First-principles data

Task: estimate the DFT-PBEsol result for Ga3P2As (P3m1, trigonal).
Answer: unit-cell parameter a 3.896 angstrom, c-axis lattice parameter 9.543 angstrom, theoretical density 4.581 g cm⁻³, mean NN distance 2.367 angstrom and minimum distance between any two atoms 2.351 angstrom